model SiOCH: methylated a-SiO2, 2.8 Si-CH3 nm⁻², 1.4 OH nm⁻², bis(ethylcyclopentadienyl)ruthenium adsorbed on a full inhibitor layer of bis(dimethylamino)dimethylsilane (bound by SiMe2(NMe2)2 + H* → SiC4H12N* + C2H7N; 0.7 per nm²), 1.45 nm² cell, gas at 10 Pa | transition-state theory on optB88-vdW//r²SCAN+rVV10 (remark: not checked against measurements; one patch of a glass that a learned potential made; the slab may have a lower form; with estimated vibrations) | log10 θ_mol,eq (fractional, non-reactive) at 250 °C -5.3
amorphous Si3N4 film surface with NH2 and NH site densities of 4.3 and 4.3 nm⁻², respectively, bis(cyclopentadienyl)dimethylhafnium adsorbed, 1.16 nm² cell, gas at 10 Pa | transition-state theory on r²SCAN+rVV10 (remark: not checked against measurements; one patch of a glass that a learned potential made; the slab has a lower form) | log10 θ_mol,eq (fractional, non-reactive) at 250 °C -6.3
bare W(110), tetrakis(dimethylamido)hafnium adsorbed on a full inhibitor layer of acetylacetone (enol) (bound by Hacac → C5H7O2* + ½ H2; 2.7 per nm²), 1.48 nm² cell, gas at 10 Pa | transition-state theory on rev-vdW-DF2//r²SCAN+rVV10 (remark: not checked against measurements; with estimated vibrations) | log10 θ_mol,eq (fractional, non-reactive) at 250 °C -9.9
amorphous Al2O3 with 7.2 OH per nm², carrying the product of MoF6 → MoF5* + F* (with one of the surface's O pulled off it and onto the Mo in the product's settled form, so that the unit has no bond to the surface), H2 adsorbed, 1.11 nm² cell, gas at 10 Pa | transition-state theory on optB88-vdW//r²SCAN+rVV10 (remark: not checked against measurements; one patch of a glass that a learned potential made; the precursor's own reaction is doubtful; the slab has a lower form) | log10 θ_mol,eq (fractional, non-reactive) at 250 °C -8.2
amorphous HfO2 surface with an OH density of 6.7 nm⁻², H2O adsorbed on a full inhibitor layer of (dimethylamino)trimethylsilane (bound by SiMe3(NMe2) + H* → SiC3H9* + C2H7N; 2.5 per nm²), 1.19 nm² cell, gas at 10 Pa | transition-state theory on optB88-vdW//r²SCAN+rVV10 (remark: r2SCAN+rVV10 missed its lab check on layers' densities and losses; one patch of a glass that a learned potential made) | log10 θ_mol,eq (fractional, non-reactive) at 250 °C -3.7
pristine (100) surface of TiN, tricarbonyl(1,3-cyclohexadiene)ruthenium adsorbed on a full inhibitor layer of butylphosphonic acid (bound by BuPO3H2 → PC4H10O3* + ½ H2; 5.6 per nm²), less one molecule per cell,, 1.78 nm² cell, gas at 10 Pa | transition-state theory on optB88-vdW//r²SCAN+rVV10 (remark: not checked against measurements; with estimated vibrations) | log10 θ_mol,eq (fractional, non-reactive) at 250 °C -7.7
clean Cu(111), diethyl disulfide adsorbed, 0.88 nm² cell, gas at 10 Pa | transition-state theory on rev-vdW-DF2//r²SCAN+rVV10 (remark: this method missed its lab check on desorption; crowded by its periodic images) | log10 θ_mol,eq (fractional, non-reactive) at 250 °C -2.8
clean Ru(0001), trichloro(cyclopentadienyl)hafnium adsorbed on a full inhibitor layer of acetylacetone (enol) (bound by Hacac → C5H7O2* + ½ H2; 2.5 per nm²), 1.57 nm² cell, gas at 10 Pa | transition-state theory on r²SCAN+rVV10 (remark: not checked against measurements; with estimated vibrations) | log10 θ_mol,eq (fractional, non-reactive) at 250 °C -7.4
pristine C54-TiSi2(001), tetrakis(dimethylamido)hafnium adsorbed on a full inhibitor layer of aniline (bound by aniline → C6H6N* + H*; 4.5 per nm²), 1.57 nm² cell, gas at 10 Pa | transition-state theory on optB88-vdW//r²SCAN+rVV10 (remark: not checked against measurements; the slab has a lower form; with estimated vibrations) | log10 θ_mol,eq (fractional, non-reactive) at 250 °C -8.1
bare Mo(110), bis(tert-butylimido)bis(dimethylamido)molybdenum adsorbed on a full inhibitor layer of aniline (bound by aniline → C6H6N* + ½ H2; 2.6 per nm²), less one molecule per cell,, 1.54 nm² cell, gas at 10 Pa | transition-state theory on r²SCAN+rVV10 (remark: not checked against measurements; with estimated vibrations) | log10 θ_mol,eq (fractional, non-reactive) at 250 °C -5.7